PBE0@PBE run on ordered W0.5Mo0.5S2, 2D sheet, +0.5% biaxial strain in its plane finished: calculated electronic band gap = 2.82 eV
HSE06@PBE run on Sn6SSe3Te2 in Pm, on the lattice of Pb6SSe3Te2 finished: calculated electronic band gap = 0.43 eV